First-principles data

Formula & Symmetry & System & Functional & Remark & Result \\
\hline
gas-phase dissociative ionization e⁻ + GeMe3(tBu) → GeMe2(tBu) + CH3⁺ + 2 e⁻ & - & - & ωB97M-V//ωB97X-D3(BJ) & not checked against measurements & thermochemical threshold at 0 K 13.18 eV \\
the first transition state in the aqueous cleavage of the Si-H bond of Si(OH)-H on an edge of a ten-atom cage cut from silicon and capped with H, as on a (100) face (a cluster model of silicon) by water & - & 3 further explicit waters, in pure water, associative path; at this point: Si-O forms and 2 H transfers & ωB97M-V/SMD//B3LYP-D4 & - & Wiberg bond index (WBI) for the Si-H bond to the departing group 0.85; intrinsic atomic orbital (IAO) charge on the Si center 0.97 e; net atomic charge of the leaving H from IAO population analysis -0.19 e; WBI(Si–O, forming) 0.47 \\
amorphous In-Ga-Zn oxide (In:Ga:Zn = 1:3:2) & - & O atom (bonded to 2 Ga and 1 Zn; 2.91 Å from the defect) at interstitial H (charge -1; as H on metal; nearest metals Ga at 1.6 Å, Zn at 2.0 Å, Ga at 2.6 Å, Ga at 2.9 Å and Ga at 3.0 Å) & LAK on r2SCAN geometries & such values missed their lab check; a learned potential made the glass; usually not the lowest form at this charge & ¹⁷O quadrupole coupling C_Q (eQV_zz/h) 5.59 MHz \\
amorphous ternary oxide containing indium and gallium in a mole ratio of 1 to 5 & - & O atom (bonded to 1 In and 2 Ga; to 2 In and 1 Ga without the defect; 3.92 Å from the defect) at an O vacancy holding one H (charge -1; as H on metal; the missing O was bonded to 3 Ga; nearest metals Ga at 2.1 Å, Ga at 2.2 Å, Ga at 2.3 Å, Ga at 3.1 Å and Ga at 3.7 Å) & r2SCAN & not checked against measurements; a learned potential made the glass; metals trap two of the electrons, and in HSE06 such forms are almost never as stable as charge +1; includes a lasting rearrangement of the glass; without the cell's charged background, about 0.2 eV higher per unit of positive charge; with the core hole its sign may differ & initial-state ΔBE(O 1s) vs. the O mean in the defect-free film -0.42 eV; initial-state O 1s core-level binding energy shift relative to the same atom in the defect-free structure 0.28 eV \\
gaseous WO(OMe)2⁻ & - & doublet, anion of: dimethoxooxotungsten & ωB97X-D3(BJ) & - & vibrational zero-point energy 2.303 eV \\
trinickel aluminide & Pm-3m & neutral vacant aluminum site (VAl), Al chemical potential set to that of the pure element & r2SCAN & not checked against measurements; run without spin, though r2SCAN would give the crystal moments & ΔE_f 3.87 eV \\
gaseous GeH3(NHtBu) & - & - & PBE0-D3(BJ) & - & shortest Ge-H distance, centre to ligand 1.527 Å; max. Ge-H bond length (central atom to ligand) 1.539 Å; interatomic distance between the central germanium atom and the nitrogen atom of the ligand 1.835 Å; IAO partial charge of the central Ge atom 0.61 e; q_Bader(Ge), central atom 1.60 e \\
(100) surface of Si0.5Ge0.5 in the 2×1 reconstruction with one Cl at each end of every dimer & - & etch step (*Ge)SiCl3 + *Ge-Cl → *Ge-*Ge + SiCl4(g), where the two that stay were already bonded before the step (SiCl4 leaving, with a neighbour's Cl; once the site has reacted with 2 HCl), reacting Si initially has nearest neighbors Cl at 2.03, 2.03 and 2.04 Å and Ge at 2.43 Å and loses its bond to the one at 2.43 Å, 1.22 nm² cell & transition-state theory on HSE06-D3(BJ)//r2SCAN+rVV10 & r2SCAN+rVV10 missed its lab check on barriers; includes the strain of a crowded layer; one random arrangement of the alloy & decadic logarithm of the rate coefficient in s⁻¹ for passage over the barrier at 25 °C -7.6; decadic logarithm of the rate coefficient in s⁻¹ for passage over the barrier at 250 °C 1.3; decadic logarithm of the rate coefficient in s⁻¹ for passage over the barrier at 600 °C 6.0 \\
a-Ta2O5 with a surface OH coverage of 4.7 per nm² & - & dicarbonyl(cyclopentadienyl)(ethyl)ruthenium adsorbed, cell footprint 1.27 nm² & HSE06-D3(BJ)//r2SCAN+rVV10 & not checked against measurements; one patch of a glass that a learned potential made; the slab has a lower form & energy change on adsorption of the intact molecule (negative if bound) -1.34 eV \\
quartz (silicon dioxide) & P3_221 & defect pair of a vacant silicon site and a phosphorus atom occupying a silicon lattice site (VSi–PSi), charge 0, spin 1/2, about C1 symmetry, nucleus: Si with 4 O at 1.60 to 1.69 Å, 2.44 Å from the atom with the most spin & r2SCAN on HSE06 geometries & the isotropic part lacks core polarization & A_iso(²⁹Si) 12.0 MHz; A_dip(²⁹Si) (A∥ = A_iso + 2A_dip) 0.73 MHz \\
Si (Fd-3m) with Al on 3.12% of the Si sites (1.5×10²¹ cm⁻³) & - & periodic array of neutral dopants, at the undoped r2SCAN lattice, no spin-orbit coupling & r2SCAN & not checked against measurements & Fermi level position below the VBM in a rigid-band model of the undoped host with the same number of holes 0.396 eV; D(E_F) for rigid bands of the pure host at matched hole density 6.3e+21 per eV per cm³ \\
cyclo[CH2CH2CH2CH2CH2] adsorbed on the Ni-terminated (100) surface of δ-Ni2Si (lattice axes b < a < c) & - & - & RPBE//rev-vdW-DF2 & the same calculation in rev-vdW-DF2 missed its lab check & binding energy to the surface (negative if bound) 0.10 eV; reaction energy of formation from gaseous CH4 and gaseous H2 4.20 eV \\